First-principles data

We ran DFT (LDA) on a nanosheet of Ta2CSeTe (two monolayers in the same orientation, tellurium above carbon) (remark: doubtful) and found that its E_vac − E_F is 5.21 eV. We ran DFT-HSE06 on a nanosheet of GeSb2Se4 (bilayer, parallel stacking, Se over Se) (remark: doubtful: the k-mesh, or the interpolation on it, may be too coarse) and found that its E_vac − E_F is 6.00 eV. When a nanosheet of Mn2SSe2 (bilayer, 180° twist, Se on top of Se) is calculated with DFT-r2SCAN, the E_vac − E_F is 5.64 eV. When a nanosheet of InSb2Te4 (two monolayers in the same orientation, tellurium above antimony) is calculated with rev-vdW-DF2, the E_vac − E_F is 4.83 eV. When a nanosheet of InSb2Se is calculated with r2SCAN+D3(BJ) (remark: doubtful), the E_vac − E_F is 5.48 eV. We ran TM on a nanosheet of Ti2PSe2 (two monolayers in the same orientation, selenium above phosphorus) and found that its E_vac − E_F is 5.33 eV. When a nanosheet of InGaSSe2 (bilayer, 180° twist, Se on top of Ga) is calculated with DFT (LDA) (remark: doubtful: the k-mesh, or the interpolation on it, may be too coarse), the E_vac − E_F is 4.51 eV. We ran DFT (LDA) on a nanosheet of TaSe2 (untwisted bilayer, Se over a subsurface Se site of the other layer) and found that its E_vac − E_F is 4.98 eV. When a nanosheet of Ni2AsSe2 (bilayer, parallel stacking, Se over Se) is calculated with MVS, the E_vac − E_F is 5.68 eV. When a nanosheet of MnSeTe (two monolayers in the same orientation, selenium above manganese) is calculated with mTASK (remark: doubtful), the E_vac − E_F is 4.62 eV. We ran rVV10 on a nanosheet of PbSnSe2 (bilayer, twist angle 180°, Pb above subsurface Se) (remark: doubtful) and found that its E_vac − E_F is 5.59 eV. We ran r2SCAN+rVV10 on a sheet of Co2AsTe2 (two layers, turned 180°, Te over Te) and found that its E_vac − E_F is 4.77 eV. When a nanosheet of FeCl2 (bilayer, 180° twist, Cl on top of Cl) is calculated with DFT-r2SCAN, the E_vac − E_F is 5.42 eV. When a sheet of CoSe (two layers, turned 180°, Se over Co) is calculated with DFT-r2SCAN, the E_vac − E_F is 4.52 eV. When a nanosheet of TaS2 (bilayer, parallel stacking, S over S) is calculated with DFT (LDA), the E_vac − E_F is 6.26 eV. We ran HSE06+D3(BJ) on a nanosheet of Ni3GaTe2 (bilayer, 180° twist, Te on top of Ni) and found that its E_vac − E_F is 4.51 eV. When a nanosheet of ZnSnO3 (180°-twisted bilayer with O directly above non-interfacial O) is calculated with r2SCAN+rVV10 (remark: doubtful), the E_vac − E_F is 5.52 eV. When a sheet of SnZnS2 (two layers, turned 180°, S over a hollow) is calculated with DFT-PBEsol (remark: doubtful), the E_vac − E_F is 3.42 eV. We ran r2SCAN+D3(BJ) on a nanosheet of NiTe (two monolayers in the same orientation, tellurium above nickel) and found that its E_vac − E_F is 4.71 eV. We ran DFT-r2SCAN on a nanosheet of SnAsSe3 and found that its E_vac − E_F is 5.14 eV. We ran r2SCAN+rVV10 on a nanosheet of NbSeTe (untwisted bilayer, Se facing a hollow of the other layer) (remark: doubtful) and found that its E_vac − E_F is 5.23 eV.